Calculated properties

α-cristobalite SiO2(101) with 4.9 single silanols per nm², reaction O-SiH2I* + H → O-SiHI* + H2 (hydrogen abstraction by a radical; following O-H* + SiH2I2 → O-SiH2I* + HI; the grafted Si is bonded to one O of the surface), 1.63 nm² cell | RPBE//r2SCAN+rVV10 (remark: not checked against measurements; no saddle was found) | overall barrier (largest rise from any state to a later one, desorption included) 0.00 eV
gaseous MoMe5 | ωB97M-V//PBE0-D3(BJ) | ground-state spin multiplicity 2
freestanding HfO2 membrane with (101) faces and 6 cation layers, derived from the tetragonal P42/nmc polymorph, indexing cell: 3.6 × 3.6 × 5.2 Å, surfaces: bare, defects per 45 Å² cell: 2 Dy_Hf and 1 V_O, dopant position: second cation layer | one-shot HSE06 on r2SCAN+rVV10 orbitals and geometries (remark: not checked against measurements; the doped film is only metastable; the k-mesh can miss a band edge; 4f levels left out) | ionisation energy (face near the dopants) 6.77 eV | ionisation energy (far face) 7.90 eV | electron affinity (face near the dopants) 1.60 eV | electron affinity (far face) 2.73 eV | computed band gap (counting any surface states) 5.17 eV
antiparallel-stacked bilayer HfS2 (AbC CbA), under +2% biaxial strain, stacking listed bottom to top, anions in uppercase | LDA (remark: not checked against measurements) | energy relative to AbC AcB stacking 46.98 meV per unit cell | interlayer spacing between the facing atomic planes 3.388 Å
ruthenium aluminide (RuAl) (Pm-3m), boron trapped by the ruthenium vacancy, B coordination: 7 Ru + 1 Al, one Al atom shifted from Al site to Ru site | r2SCAN+rVV10 on rescaled r2SCAN geometries (remark: not checked against measurements) | binding energy of interstitial B to the vacancy (positive if they attract, without zero-point energy) 0.96 eV | binding energy of interstitial B to the vacancy (positive if they attract, with zero-point energy from r2SCAN) 1.05 eV
gas-phase reaction Si(GeH3)(OMe)3 → Si(OMe)3 + GeH3 | r2SCAN-D4//PBE0-D3(BJ) | bond dissociation enthalpy at 298 K 298.8 kJ/mol
gas-phase ion-pair formation e⁻ + BMeCl → BCl⁻ + CH3⁺ + e⁻ | B2GP-PLYP-D3(BJ)//ωB97X-D3(BJ) (remark: not checked against measurements) | thermochemical threshold energy at 0 K 12.66 eV
Si–Si scission by aqueous NH4⁺/HF2⁻ in SiH2(SiH3)-SiH3 (Si cluster model), 3 extra explicit H2O, [preassociated etchant] = 1 M, associative mechanism | B3LYP-D4/C-PCM (remark: this method missed its lab check) | Gibbs energy rise at 25 °C (between the two points that set ωB97M-V's barrier) 130.6 kJ/mol
Co(0001) (clean surface), surface Co atom (bonded to 9 Co, and to Cl and Mo of the adsorbate; 0.2 Å above the adsorbate-free surface's top heavy atom) beside reacted MoOCl4 (split into Cl2MoO (on Co) and 2 × Cl (on Co)), coverage 1.19 × 10¹⁴ cm⁻² | RPBE ΔSCF on r2SCAN+rVV10 geometries (remark: its lab check passed, but had no case like this; its calibration, in a metal, may not carry over; other products may be lower; about the mean of a spin-split line) | core-level Co 2p3/2 binding energy (from the Fermi level, calibrated to one measured line) 778.15 eV
gas-phase dissociative ionization e⁻ + HfCpCl3 → HfCl3⁺ + Cp + 2 e⁻ | PBE0-D3(BJ)//ωB97X-D3(BJ) (remark: not checked against measurements) | thermochemical threshold energy at 0 K 12.19 eV
SiCl4 adsorbed on hydroxylated β-Ga2O3(010), with 5.8 terminal OH and 5.8 bridging OH per nm², coverage 0.73 per nm², intact | RPA@PBEsol//r2SCAN+rVV10 (remark: not checked against measurements; at best metastable, as a reacted form is lower in r2SCAN+rVV10; a bond of the surface opens) | adsorption energy (negative if bound) -0.70 eV
wurtzite AlN with Sc on 8.33% of the cation sites, (0001) film at +3% biaxial strain, one quasi-random Al44Sc4N48 cell, uniform polarization reversal through the layered hexagonal structure | LDA (remark: not checked against measurements) | switching barrier 133.1 meV per formula unit | energy of the reversed state relative to the start, with the dopants left in place 0.0 meV per formula unit
α-germanium, interstitial iron (Fe_{i}), +1 charge state with 3 unpaired e⁻ | HSE06 (remark: rough, as its electronic state depends on the k-points) | distance from Fe to Ge (the 2 nearest Ge) 2.52 Å | distance from Fe to Ge (the 3rd to 4th nearest Ge) 2.56 Å | distance from Fe to Ge (the 5th nearest Ge) 2.68 Å | distance from Fe to Ge (the 6th to 9th nearest Ge) 2.88 Å | distance from Fe to Ge (the 10th nearest Ge) 3.00 Å
defect complex of an oxygen vacancy and an added hydrogen atom near the a-Al2O3/a-InGaZn4O7 heterointerface, 1.9 Å into the a-Al2O3 from interface 1 | r2SCAN (remark: one site in one model; a lower structure may be missing; the passivant doesn't stay bonded at the defect; not checked against measurements) | passivation reaction energy (negative if exothermic) exchanging atoms with H2 molecules (Fermi level at mid-gap of amorphous InGaZn4O7) -1.02 eV
L12 ZrIr3 | r2SCAN + Boltzmann transport (remark: this method missed its lab check) | phonon-limited resistivity at 295 K 9.12 μΩ cm | phonon-limited resistivity at 373 K 11.8 μΩ cm | phonon-limited resistivity at 673 K 22.3 μΩ cm
amorphous In-Ga-Zn oxide (In:Ga:Zn = 2:1:1), O atom (bonded to 4 In; 3.76 Å from the defect) at interstitial H (charge +1; as a hydroxyl; nearest metals Zn at 2.5 Å, In at 2.7 Å, In at 2.8 Å, In at 3.2 Å and In at 3.2 Å) | r2SCAN (remark: not checked against measurements; a learned potential made the glass; without the cell's charged background, about 0.2 eV higher per unit of positive charge; with the core hole its sign may differ) | initial-state O 1s binding-energy shift (relative to its element's mean in the defect-free film) 0.21 eV | initial-state O 1s binding-energy shift (relative to the same atom without the defect) 0.20 eV